## gas-phase reaction SiMe3(CH2Ph) → SiMe3 + CH2Ph
ωB97M-V//PBE0-D3(BJ) results
DH_298 (bond dissociation enthalpy): 344.4 kJ mol⁻¹
ΔG_r at 298 K and 1 bar: 290 kJ mol⁻¹
ΔG_r at 500 K and 1 bar: 250 kJ mol⁻¹
ΔG_r at 700 K and 1 bar: 210 kJ mol⁻¹